Relaxed structures from a DFT study of C on Si's site near the interface of SiO2 on the polar faces of 4H-SiC (model 3)

They can include metastable forms and reference structures, such as a clean host or a free molecule. Learned potentials proposed many of the starting structures, and made any amorphous part.

A periodic cell (C92H8O62Si118, charge +1, net moment 1 μB), relaxed in r2SCAN:
280
Lattice="11.0972 0 0 -0.4268 11.089 0 -0.2774 0.1456 26.3739" pbc="T T T"
C 4.13 4.505 0.605
C 3.28 7.49 0.582
C 0.044 0.058 0.733
C 8.037 0.794 0.658
C 5.034 1.531 0.687
C 1.965 2.19 0.739
C 10.134 3.017 0.714
C 7.137 3.769 0.666
C 1.161 5.227 0.733
C 6.318 6.715 0.748
C 5.513 9.652 0.664
C 9.303 5.972 0.779
C 0.338 8.178 0.778
C 8.515 8.99 0.808
C 2.42 10.415 0.827
Si 3.722 2.757 1.222
Si 9.777 1.268 1.257
Si 6.742 2.032 1.296
Si 0.732 3.503 1.319
Si 8.853 4.247 1.304
Si 5.856 4.988 1.295
Si 2.871 5.746 1.256
Si 8.035 7.209 1.327
Si 5.019 7.947 1.287
Si 4.194 10.889 1.267
Si -0.1 6.461 1.352
Si 2.034 8.663 1.359
Si 10.235 9.452 1.39
Si 7.179 10.19 1.355
Si 1.63 0.549 1.604
C 9.736 1.279 3.187
C 6.734 2.024 3.188
C 3.73 2.763 3.155
C 0.753 3.501 3.216
C 8.861 4.24 3.203
C 5.867 4.984 3.186
C 2.89 5.734 3.17
C -0.092 6.463 3.24
C 8.023 7.22 3.218
C 5.017 7.944 3.187
C 2.045 8.669 3.25
C 7.172 10.166 3.23
C 4.175 10.89 3.187
C 10.183 9.43 3.272
C 1.621 0.546 3.397
Si 6.308 0.3 3.833
Si 8.447 2.512 3.821
Si 5.445 3.258 3.805
Si 2.465 4.003 3.812
Si 10.571 4.739 3.844
Si 7.585 5.478 3.823
Si 4.591 6.218 3.817
Si 6.73 8.435 3.835
Si 3.749 9.17 3.845
Si 3.351 1.05 3.869
Si 0.318 1.795 3.889
Si 1.616 6.947 3.856
Si 9.731 7.7 3.863
Si 0.774 9.889 3.93
Si 8.886 10.656 3.858
C 6.31 0.294 5.732
C 8.448 2.513 5.726
C 5.453 3.256 5.71
C 2.471 4 5.722
C 10.58 4.741 5.744
C 7.588 5.476 5.727
C 4.596 6.216 5.719
C 6.728 8.428 5.735
C 3.748 9.171 5.746
C 3.339 1.044 5.761
C 0.329 1.788 5.775
C 1.618 6.952 5.754
C 9.725 7.698 5.76
C 0.769 9.902 5.809
C 8.877 10.65 5.757
Si 6.736 2.022 6.335
Si 8.874 4.243 6.346
Si 5.876 4.984 6.335
Si 1.62 0.554 6.389
Si 9.723 1.287 6.373
Si 3.752 2.773 6.352
Si 0.766 3.514 6.367
Si 2.896 5.721 6.357
Si -0.09 6.468 6.37
Si 8.015 7.202 6.357
Si 5.021 7.934 6.36
Si 2.049 8.669 6.397
Si 10.151 9.418 6.399
Si 7.165 10.149 6.359
Si 4.181 10.89 6.367
C 6.739 2.015 8.223
C 3.748 2.768 8.241
C 8.883 4.246 8.24
C 5.874 4.983 8.229
C 8.02 7.203 8.249
C 1.616 0.556 8.291
C 9.729 1.282 8.259
C 0.772 3.514 8.264
C 2.891 5.721 8.254
C -0.087 6.48 8.267
C 5.016 7.926 8.258
C 2.044 8.673 8.296
C 10.153 9.422 8.298
C 7.166 10.138 8.256
C 4.175 10.883 8.254
Si 5.024 1.527 8.846
Si 7.164 3.749 8.826
Si 11.001 0.059 8.922
Si 8.023 0.777 8.858
Si 2.054 2.285 8.901
Si 10.162 3.004 8.871
Si 4.163 4.488 8.868
Si 1.183 5.245 8.881
Si 9.306 5.982 8.87
Si 6.314 6.708 8.863
Si 3.311 7.432 8.915
Si 0.335 8.199 8.931
Si 8.452 8.915 8.914
Si 5.455 9.646 8.877
Si 2.468 10.403 8.902
C 8.026 0.761 10.741
C 5.026 1.514 10.726
C 7.167 3.749 10.698
C -0.098 0.07 10.844
C 2.063 2.301 10.824
C 10.174 3 10.773
C 4.152 4.487 10.77
C 1.164 5.26 10.781
C 9.319 5.987 10.766
C 6.319 6.706 10.751
C 3.289 7.415 10.846
C 8.465 8.903 10.837
C 5.452 9.625 10.77
C 2.464 10.411 10.803
C 0.337 8.218 10.862
Si 6.742 2.01 11.274
Si 8.884 4.249 11.294
Si 5.877 4.98 11.307
Si 1.622 0.572 11.427
Si 9.69 1.295 11.431
Si 3.8 2.766 11.428
Si 0.774 3.552 11.383
Si 2.847 5.669 11.448
Si 8.022 7.161 11.434
Si 5.016 7.894 11.4
Si 7.161 10.126 11.392
Si 4.19 10.876 11.369
Si -0.092 6.496 11.45
Si 2.049 8.705 11.477
Si 10.155 9.447 11.513
C 6.765 1.973 13.09
C 8.904 4.257 13.117
C 5.847 4.976 13.133
C 4.217 10.847 13.245
C 1.632 0.632 13.323
C 4.013 2.636 13.323
C 0.815 3.646 13.312
C 4.977 7.815 13.285
C 7.144 10.089 13.276
C 9.662 1.331 13.377
C -0.082 6.528 13.404
C 8.02 7.112 13.37
C 2.075 8.743 13.411
C 2.725 5.504 13.459
C 10.161 9.488 13.49
Si 6.335 0.315 13.775
Si 3.411 1 13.889
Si 0.293 1.852 13.855
Si 8.311 2.657 13.872
Si 5.702 3.288 13.891
Si 10.451 4.831 13.89
Si 7.529 5.275 13.889
Si 4.567 6.047 13.908
Si 6.708 8.317 13.866
C 1.958 4.276 14.014
Si 1.624 7.043 14.048
Si 9.691 7.724 14.029
Si 3.851 9.147 13.96
Si 8.783 10.671 14.018
Si 0.806 10.039 14.082
C 7.188 3.724 15.114
O 2.071 3.96 15.325
O 6.442 0.541 15.391
O 3.536 0.821 15.502
O 0.152 2.042 15.464
O 10.12 4.791 15.506
O 4.773 5.857 15.509
H 9.675 7.681 15.51
O 6.659 8.187 15.492
O 1.952 7.318 15.638
O 4.214 9.173 15.589
O 8.451 10.679 15.649
O 1.013 10.375 15.721
H 7.183 3.717 16.199
Si 1.15 2.872 16.401
Si 5.503 8.717 16.503
Si 7.088 11.082 16.47
Si 2.458 0.283 16.571
Si 10.511 5.032 17.059
Si 4.583 6.006 17.101
O 1.95 1.734 17.181
O 0.371 6.28 17.202
Si 1.837 6.869 17.199
O 6.28 9.913 17.279
O 7.879 1.178 17.482
O 0.33 3.747 17.46
O 3.025 5.814 17.482
O 5.066 7.513 17.495
O 5.396 4.85 17.845
O 2.646 10.63 17.843
O 9.334 5.44 18.078
O 1.852 7.873 18.459
Si 7.563 1.666 18.972
O 6.989 3.176 18.983
Si 5.682 4.091 19.244
O 10.511 7.627 19.445
Si 9.623 6.253 19.493
Si 2.545 10.554 19.462
O 6.494 0.684 19.704
O 4.436 3.163 19.689
O 8.964 1.629 19.785
Si 0.9 8.224 19.75
O 3.807 9.632 19.916
O 1.124 9.838 19.856
O 8.167 6.663 20.027
O 3.016 0.948 20.115
O 5.977 5.208 20.369
O 10.44 5.16 20.381
O 5.858 7.866 20.472
Si 3.819 2.172 20.824
Si 6.753 6.559 20.8
Si 4.76 8.928 21.028
O 1.347 7.627 21.192
Si 6.261 0.588 21.322
Si 9.034 1.691 21.397
O 5.004 1.518 21.714
O 2.897 3.036 21.818
O 9.389 3.188 21.845
O 5.573 10.139 21.751
Si 10.341 4.486 21.851
O 10.121 0.661 21.989
O 7.59 1.223 21.991
O 3.809 8.109 22.033
O 2.765 5.686 22.104
Si 2.462 7.266 22.312
O 7.083 6.429 22.381
O 0.667 4.13 22.497
Si 2.269 4.251 22.669
O 9.613 5.577 22.766
O 8.749 9.641 23.247
Si 8.234 6.019 23.434
Si 9.509 11.062 23.434
O 2.018 7.597 23.869
O -0.116 11.03 24.097
O 2.685 4.207 24.246
O 8.67 7.288 24.314
Si 8.065 8.754 24.417
O 9.038 0.837 24.454
O 7.745 4.93 24.49
O 6.459 8.629 24.515
O 5.266 4.117 24.604
O 7.156 2.44 24.651
O 3.966 9.117 24.675
O 5.963 11.114 24.653
O 4.091 6.411 24.752
Si 3.179 7.737 25.05
Si 3.92 4.831 25.115
Si 7.6 0.999 25.178
Si 6.751 3.88 25.188
Si 5.39 9.684 25.181
Si 0.831 0.396 25.549
O 1.373 1.97 25.692
O 8.549 9.453 25.785
O 1.753 10.549 25.776
H 4.763 1.659 25.961
H 9.891 3.186 25.989
H 0.832 5.367 26.008
H 6.059 6.857 26.027
H 9.062 6.133 26.064
H 0.061 8.334 26.054

A periodic cell (C92H8O62Si118, charge +1, net moment 1 μB), relaxed in r2SCAN:
280
Lattice="11.0972 0 0 -0.4268 11.089 0 -0.2774 0.1456 26.3739" pbc="T T T"
C 4.12 4.499 0.586
C 3.269 7.491 0.574
C 0.033 0.053 0.74
C 8.028 0.788 0.663
C 5.028 1.529 0.686
C 1.959 2.177 0.732
C 10.127 3.011 0.718
C 7.134 3.767 0.664
C 1.153 5.219 0.731
C 6.308 6.711 0.748
C 5.505 9.648 0.666
C 9.294 5.969 0.781
C 0.329 8.175 0.778
C 8.505 8.982 0.808
C 2.415 10.42 0.827
Si 3.717 2.759 1.22
Si 2.864 5.743 1.25
Si 9.762 1.264 1.267
Si 6.737 2.031 1.297
Si 0.718 3.501 1.328
Si 8.844 4.245 1.31
Si 5.847 4.984 1.288
Si 8.023 7.205 1.332
Si 5.007 7.944 1.287
Si 4.192 10.889 1.274
Si -0.11 6.457 1.355
Si 2.023 8.657 1.363
Si 10.22 9.445 1.397
Si 7.169 10.186 1.36
Si 1.611 0.543 1.617
C 9.727 1.277 3.194
C 6.726 2.023 3.191
C 3.721 2.762 3.153
C 0.746 3.498 3.219
C 8.854 4.237 3.206
C 5.858 4.982 3.183
C 2.884 5.733 3.166
C -0.098 6.461 3.24
C 8.014 7.218 3.221
C 5.008 7.944 3.189
C 7.163 10.165 3.235
C 4.169 10.891 3.191
C 2.038 8.671 3.25
C 10.174 9.427 3.275
C 1.612 0.545 3.404
Si 6.3 0.301 3.843
Si 8.436 2.511 3.831
Si 5.437 3.258 3.809
Si 2.459 4.004 3.815
Si 7.575 5.477 3.828
Si 4.584 6.218 3.82
Si 6.721 8.434 3.841
Si 3.344 1.05 3.875
Si 0.306 1.794 3.9
Si 10.562 4.738 3.85
Si 1.609 6.946 3.859
Si 9.722 7.697 3.87
Si 3.743 9.172 3.852
Si 0.763 9.886 3.938
Si 8.875 10.654 3.869
C 6.301 0.297 5.741
C 8.437 2.514 5.734
C 5.444 3.258 5.713
C 2.463 4.001 5.723
C 10.573 4.741 5.746
C 7.582 5.477 5.728
C 4.59 6.22 5.722
C 6.723 8.431 5.74
C 3.329 1.046 5.765
C 0.32 1.787 5.782
C 1.612 6.954 5.754
C 9.719 7.697 5.763
C 3.74 9.176 5.752
C 0.76 9.901 5.812
C 8.868 10.65 5.766
Si 5.872 4.986 6.34
Si 1.611 0.551 6.399
Si 9.712 1.288 6.386
Si 6.724 2.025 6.35
Si 3.744 2.774 6.357
Si 0.759 3.515 6.373
Si 8.866 4.244 6.355
Si 2.89 5.723 6.36
Si -0.096 6.468 6.379
Si 8.009 7.203 6.364
Si 5.016 7.94 6.367
Si 2.042 8.672 6.404
Si 10.142 9.416 6.41
Si 7.155 10.152 6.374
Si 4.172 10.896 6.382
C 6.722 2.023 8.24
C 3.737 2.772 8.243
C 8.879 4.248 8.244
C 5.874 4.989 8.23
C 1.605 0.55 8.296
C 9.717 1.286 8.269
C 0.765 3.514 8.265
C 2.887 5.726 8.255
C -0.09 6.478 8.272
C 8.016 7.206 8.252
C 5.013 7.941 8.262
C 2.036 8.676 8.297
C 10.144 9.421 8.303
C 7.155 10.147 8.269
C 4.162 10.896 8.272
Si 7.165 3.756 8.843
Si 10.988 0.058 8.933
Si 8.008 0.789 8.877
Si 5.005 1.539 8.874
Si 2.04 2.277 8.897
Si 10.157 3.008 8.882
Si 4.166 4.492 8.86
Si 1.18 5.241 8.889
Si 9.3 5.982 8.882
Si 6.311 6.719 8.867
Si 3.31 7.442 8.91
Si 0.33 8.198 8.944
Si 8.441 8.92 8.924
Si 5.442 9.665 8.9
Si 2.459 10.4 8.925
C 7.179 3.76 10.714
C 6.318 6.725 10.747
C 10.978 0.066 10.844
C 8.002 0.786 10.757
C 4.991 1.543 10.774
C 2.045 2.279 10.808
C 10.173 3.001 10.783
C 4.162 4.493 10.753
C 1.178 5.245 10.792
C 9.319 5.987 10.771
C 3.302 7.434 10.828
C 8.447 8.915 10.84
C 5.43 9.666 10.796
C 2.451 10.399 10.829
C 0.335 8.209 10.868
Si 6.719 2.036 11.31
Si 8.901 4.255 11.34
Si 5.892 4.995 11.301
Si 1.597 0.548 11.443
Si 9.675 1.301 11.447
Si 3.744 2.795 11.406
Si 0.779 3.523 11.391
Si 2.881 5.696 11.395
Si 8.024 7.169 11.44
Si 5.022 7.926 11.402
Si 7.148 10.152 11.407
Si 4.152 10.907 11.434
Si -0.089 6.481 11.461
Si 2.047 8.681 11.506
Si 10.142 9.438 11.519
C 6.683 2.03 13.127
C 5.899 5.008 13.116
C 8.984 4.255 13.17
C 1.588 0.561 13.323
C 5 7.877 13.276
C 7.126 10.136 13.281
C 4.141 10.952 13.339
C 9.648 1.346 13.369
C 0.993 3.593 13.36
C 2.846 5.481 13.384
C -0.064 6.491 13.374
C 8.031 7.125 13.365
C 2.087 8.656 13.45
C 3.6 2.955 13.45
C 2.48 3.999 13.524
C 10.146 9.461 13.476
Si 6.3 0.359 13.814
Si 0.321 1.822 13.885
Si 8.29 2.674 13.885
Si 5.633 3.367 13.923
Si 10.614 4.777 13.939
Si 7.583 5.287 13.89
Si 4.633 6.1 13.859
Si 6.731 8.359 13.856
Si 3.256 1.107 13.975
Si 1.635 6.901 14.047
Si 9.715 7.691 14.023
Si 3.837 9.173 13.999
Si 8.787 10.685 14.015
Si 0.8 9.946 14.067
C 7.176 3.773 15.126
O 6.438 0.573 15.425
O 0.084 1.862 15.471
O 4.804 5.928 15.47
H 9.712 7.646 15.504
O 6.702 8.252 15.475
O 3.198 0.98 15.607
O 10.3 4.826 15.554
O 4.226 9.147 15.619
O 8.458 10.694 15.643
O 1.723 6.982 15.686
O 1.015 10.137 15.702
H 7.199 3.777 16.211
O 1.914 3.516 16.386
Si 5.555 8.743 16.515
Si 7.113 11.11 16.479
Si 2.277 0.109 16.645
Si 0.773 2.463 16.818
Si 4.735 6.025 17.082
Si 10.478 4.79 17.171
Si 1.848 6.589 17.268
O 6.31 9.947 17.294
O 1.314 1.102 17.51
O 7.928 1.209 17.476
O 5.241 7.513 17.506
O 10.682 3.242 17.626
O 0.685 5.579 17.649
O 3.231 5.85 17.567
O 5.579 4.848 17.771
O 2.773 10.532 17.779
O 9.317 5.588 17.979
O 1.752 7.79 18.348
Si 7.633 1.674 18.976
O 7.084 3.191 19.03
Si 5.753 4.097 19.194
Si 9.606 6.294 19.435
O 10.491 7.666 19.431
Si 2.614 10.525 19.397
O 4.498 3.158 19.597
O 6.553 0.689 19.692
Si 0.911 8.203 19.684
O 9.025 1.594 19.796
O 1.194 9.806 19.789
O 3.863 9.608 19.89
O 3.095 0.93 20.04
O 8.16 6.688 20.01
O 5.969 5.219 20.335
O 10.384 5.167 20.326
O 5.879 7.87 20.524
Si 3.87 2.179 20.737
Si 6.763 6.549 20.793
Si 4.785 8.943 21.04
O 1.372 7.604 21.133
Si 6.294 0.608 21.304
Si 9.07 1.69 21.4
O 5.043 1.556 21.669
O 2.935 3.056 21.719
O 9.427 3.189 21.844
Si 10.36 4.503 21.798
O 5.585 10.168 21.757
O 10.145 0.659 22.015
O 7.621 1.231 21.996
O 3.806 8.157 22.049
O 2.826 5.707 22.082
Si 2.473 7.279 22.275
O 0.71 4.163 22.403
O 7.104 6.37 22.373
Si 2.313 4.259 22.591
O 9.659 5.579 22.762
O 8.73 9.634 23.253
Si 8.267 5.992 23.419
Si 9.5 11.048 23.442
O 2.011 7.596 23.841
O -0.127 10.995 24.118
O 2.717 4.184 24.181
O 8.661 7.272 24.31
Si 8.052 8.733 24.414
O 9.041 0.827 24.474
O 7.8 4.896 24.489
O 6.445 8.612 24.521
O 5.293 4.147 24.595
O 7.139 2.425 24.659
O 4.078 6.412 24.75
O 3.951 9.121 24.682
O 5.963 11.102 24.659
Si 3.163 7.735 25.027
Si 3.92 4.825 25.082
Si 7.596 0.989 25.18
Si 6.769 3.88 25.18
Si 5.381 9.675 25.179
Si 0.81 0.388 25.556
O 1.37 1.963 25.702
O 8.538 9.433 25.786
O 1.757 10.573 25.789
H 4.761 1.655 25.961
H 9.882 3.18 25.993
H 0.82 5.357 26.005
H 6.05 6.857 26.026
H 9.047 6.132 26.066
H 0.047 8.333 26.054

A periodic cell (C92H8O62Si118, charge +1, net moment 1 μB), relaxed in r2SCAN:
280
Lattice="11.0972 0 0 -0.4268 11.089 0 -0.2774 0.1456 26.3739" pbc="T T T"
C 4.13 4.508 0.607
C 3.279 7.495 0.58
C 0.042 0.063 0.735
C 8.035 0.799 0.66
C 5.032 1.536 0.688
C 1.963 2.195 0.74
C 10.132 3.022 0.716
C 7.137 3.774 0.669
C 1.159 5.232 0.733
C 6.316 6.72 0.75
C 5.511 9.657 0.664
C 9.301 5.977 0.781
C 0.336 8.183 0.779
C 8.513 8.996 0.809
C 2.419 10.42 0.83
Si 3.72 2.762 1.223
Si 9.775 1.273 1.259
Si 6.741 2.037 1.296
Si 0.729 3.508 1.32
Si 8.851 4.252 1.306
Si 5.855 4.993 1.296
Si 2.869 5.75 1.255
Si 8.033 7.216 1.328
Si 5.017 7.953 1.288
Si 4.192 10.895 1.268
Si -0.101 6.467 1.353
Si 2.032 8.668 1.36
Si 10.233 9.457 1.391
Si 7.176 10.195 1.356
Si 1.628 0.554 1.607
C 9.731 1.285 3.19
C 6.729 2.03 3.189
C 3.725 2.769 3.156
C 0.749 3.508 3.217
C 8.857 4.246 3.204
C 5.863 4.991 3.187
C 2.886 5.74 3.169
C -0.095 6.469 3.24
C 8.019 7.227 3.219
C 5.012 7.951 3.188
C 7.167 10.173 3.232
C 4.171 10.897 3.188
C 2.042 8.675 3.251
C 10.179 9.435 3.273
C 1.616 0.552 3.4
Si 6.303 0.307 3.836
Si 8.441 2.518 3.822
Si 5.44 3.265 3.805
Si 2.46 4.01 3.811
Si 10.567 4.746 3.844
Si 7.58 5.486 3.822
Si 4.586 6.226 3.817
Si 6.726 8.442 3.836
Si 3.745 9.178 3.848
Si 3.346 1.056 3.871
Si 0.312 1.802 3.891
Si 1.612 6.954 3.857
Si 9.728 7.706 3.865
Si 0.77 9.895 3.932
Si 8.881 10.661 3.859
C 6.303 0.302 5.736
C 8.438 2.52 5.728
C 5.446 3.265 5.71
C 2.464 4.008 5.721
C 10.574 4.749 5.744
C 7.582 5.487 5.723
C 4.59 6.226 5.719
C 6.723 8.437 5.738
C 3.331 1.052 5.763
C 0.321 1.795 5.777
C 1.613 6.96 5.754
C 9.722 7.705 5.762
C 3.742 9.182 5.751
C 0.763 9.908 5.811
C 8.87 10.654 5.757
Si 6.726 2.03 6.339
Si 3.744 2.781 6.349
Si 8.865 4.253 6.341
Si 5.871 4.994 6.331
Si 1.611 0.56 6.39
Si 9.712 1.29 6.37
Si 0.759 3.522 6.367
Si 2.889 5.73 6.355
Si -0.094 6.474 6.374
Si 8.011 7.21 6.358
Si 5.015 7.944 6.361
Si 2.043 8.677 6.4
Si 10.145 9.423 6.402
Si 7.158 10.157 6.363
Si 4.174 10.903 6.374
C 6.722 2.026 8.231
C 3.736 2.781 8.236
C 8.871 4.259 8.23
C 5.87 4.997 8.223
C 1.605 0.561 8.292
C 9.713 1.283 8.253
C 0.76 3.521 8.265
C 2.885 5.731 8.252
C -0.089 6.484 8.271
C 8.018 7.213 8.251
C 5.01 7.94 8.26
C 2.037 8.68 8.299
C 10.146 9.428 8.302
C 7.157 10.149 8.261
C 4.164 10.901 8.265
Si 7.156 3.761 8.822
Si 10.988 0.067 8.924
Si 8.006 0.789 8.864
Si 5.003 1.549 8.862
Si 2.043 2.291 8.894
Si 10.139 3.006 8.85
Si 4.161 4.5 8.854
Si 1.183 5.25 8.89
Si 9.303 5.989 8.874
Si 6.312 6.723 8.86
Si 3.307 7.44 8.916
Si 0.329 8.203 8.939
Si 8.445 8.926 8.918
Si 5.445 9.664 8.882
Si 2.458 10.41 8.907
C 10.126 2.992 10.73
C 7.157 3.763 10.691
C 4.165 4.503 10.747
C 6.322 6.728 10.747
C 10.981 0.078 10.849
C 7.993 0.778 10.754
C 4.984 1.557 10.762
C 2.045 2.302 10.811
C 1.18 5.251 10.799
C 9.324 5.993 10.771
C 3.295 7.421 10.847
C 8.456 8.919 10.843
C 5.436 9.656 10.775
C 2.452 10.414 10.806
C 0.334 8.216 10.87
Si 6.713 2.037 11.288
Si 0.726 3.526 11.349
Si 8.872 4.255 11.292
Si 5.886 5 11.291
Si 1.608 0.573 11.427
Si 9.661 1.3 11.437
Si 3.75 2.824 11.427
Si 2.886 5.667 11.444
Si 8.029 7.173 11.436
Si 5.018 7.922 11.39
Si 7.146 10.141 11.399
Si 4.166 10.908 11.379
Si -0.077 6.486 11.468
Si 2.047 8.702 11.483
Si 10.151 9.448 11.521
C 6.694 2.018 13.111
C 8.88 4.262 13.111
C 5.876 5.009 13.116
C 0.493 3.49 13.167
C 1.614 0.615 13.318
C 5.004 7.883 13.274
C 7.123 10.11 13.283
C 4.179 10.938 13.257
C 9.599 1.301 13.402
C -0.041 6.491 13.421
C 8.037 7.13 13.374
C 2.089 8.709 13.409
C 3.704 2.941 13.459
C 2.888 5.471 13.457
C 10.164 9.479 13.496
Si 6.314 0.346 13.792
Si 0.242 1.806 13.841
Si 3.351 1.089 13.907
Si 8.278 2.675 13.877
Si 5.698 3.358 13.921
Si 10.476 4.776 13.88
Si 7.552 5.299 13.885
Si 4.663 6.133 13.879
Si 6.728 8.35 13.87
C 2.852 4.04 14.032
Si 9.727 7.706 14.037
Si 3.841 9.196 13.957
Si 8.765 10.652 14.028
Si 1.698 6.959 14.055
Si 0.823 10.011 14.079
C 7.183 3.776 15.128
O 2.282 3.848 15.252
O 6.458 0.565 15.406
O 3.529 0.862 15.507
O 0.261 2.046 15.451
O 10.114 4.74 15.496
O 4.813 5.887 15.486
H 9.688 7.671 15.516
O 6.653 8.199 15.494
O 2.058 7.316 15.626
O 4.224 9.219 15.579
O 1.054 10.345 15.717
O 8.448 10.645 15.662
H 7.2 3.771 16.214
Si 1.316 2.852 16.349
Si 5.494 8.733 16.502
Si 7.097 11.078 16.482
Si 2.483 0.253 16.582
Si 10.6 5.018 17.009
Si 4.591 6.008 17.082
O 0.362 6.348 17.086
O 1.975 1.684 17.225
Si 1.862 6.854 17.172
O 6.271 9.92 17.288
O 0.55 3.824 17.364
O 3.033 5.771 17.447
O 7.912 1.168 17.492
O 5.038 7.526 17.483
O 5.41 4.859 17.834
O 2.702 10.584 17.831
O 9.45 5.34 18.091
O 1.889 7.82 18.46
Si 7.579 1.667 18.976
O 6.985 3.167 18.965
Si 5.682 4.086 19.231
O 10.549 7.572 19.438
Si 9.672 6.19 19.489
Si 2.575 10.521 19.451
O 6.52 0.67 19.704
O 4.438 3.153 19.674
Si 0.931 8.19 19.739
O 8.972 1.657 19.802
O 1.147 9.807 19.824
O 3.828 9.596 19.922
O 8.194 6.596 19.974
O 3.04 0.919 20.101
O 10.473 5.129 20.426
O 5.979 5.196 20.363
O 5.909 7.854 20.463
Si 3.831 2.152 20.809
Si 6.792 6.533 20.776
Si 4.794 8.896 21.026
O 1.381 7.62 21.189
Si 6.274 0.569 21.319
Si 9.034 1.696 21.414
O 5.017 1.501 21.701
O 5.59 10.119 21.749
O 2.914 3.01 21.812
O 9.37 3.19 21.889
Si 10.36 4.461 21.894
O 10.129 0.668 21.994
O 7.596 1.206 22
O 3.855 8.056 22.028
O 2.759 5.656 22.107
Si 2.487 7.243 22.31
O 7.143 6.408 22.352
O 0.68 4.067 22.525
Si 2.282 4.217 22.675
O 9.668 5.569 22.82
O 8.75 9.646 23.248
Si 8.267 6.015 23.44
Si 9.513 11.065 23.438
O 2.033 7.594 23.86
O -0.112 11.029 24.101
O 2.703 4.186 24.25
O 8.675 7.296 24.316
Si 8.065 8.758 24.417
O 9.043 0.84 24.459
O 7.753 4.937 24.495
O 6.459 8.63 24.513
O 5.277 4.122 24.606
O 7.164 2.445 24.653
O 3.969 9.118 24.672
O 5.967 11.117 24.653
O 4.093 6.409 24.754
Si 3.184 7.737 25.048
Si 3.927 4.829 25.118
Si 7.603 1.002 25.179
Si 6.76 3.885 25.19
Si 5.392 9.687 25.18
Si 0.831 0.401 25.551
O 1.369 1.975 25.694
O 8.545 9.459 25.785
O 1.754 10.556 25.779
H 4.761 1.664 25.962
H 9.888 3.191 25.991
H 0.829 5.372 26.008
H 6.058 6.863 26.028
H 9.059 6.138 26.066
H 0.058 8.34 26.054
